S substituting for Ti at the coincidence interface of C54 TiSi2(001) with Si-terminated 3C-SiC(111), 0.59 nm² per solute atom, 3:7 coincidence of surface unit cells, 10.7° in-plane rotation, strain in SiC of 1.6% and 1%, a-axis shortest and c-axis longest by r2SCAN meta-GGA (remark: not checked against measurements; an idealized interface, with no sites tried inside the SiC) -> free surface segregation energy, bulk TiSi$_{2}$ substitutional site → TiSi$_{2}$ fracture surface (negative when surface-bound) -4.60 eV
Cl substituting for Ti at the metastable form of the coincidence interface of C54 TiSi2(001) with N-terminated wurtzite AlN(000-1), 0.79 nm² per solute atom, 4:9 coincidence of surface unit cells, 0.1° in-plane rotation, strain in AlN of 2.5% and 1.9%, a-axis shortest and c-axis longest by r2SCAN meta-GGA (remark: not checked against measurements; an idealized interface, with no sites tried inside the AlN; the clean interface may be only metastable; a lower, rearranged form isn't counted; the conductor would break within itself first) -> free surface segregation energy, bulk TiSi$_{2}$ substitutional site → TiSi$_{2}$ fracture surface (negative when surface-bound) -6.52 eV
As substituting for Si at the coincidence interface of C54 TiSi2(001) with Ti-terminated TiN(111), one solute atom per 1.38 nm², matched at 7:19 surface cells, rotated by 4.2°, TiN strained by -3.1% and -3.6%, with a the shortest axis and c the longest by r2SCAN meta-GGA (remark: not checked against measurements; an idealized interface, with no sites tried inside the TiN; may not be fully relaxed; the host has moments that may be an artifact; the interface was relaxed in a higher electronic state; the conductor would break within itself first) -> energy change on moving a substitutional solute atom from bulk TiSi$_{2}$ to the TiN fracture surface -1.60 eV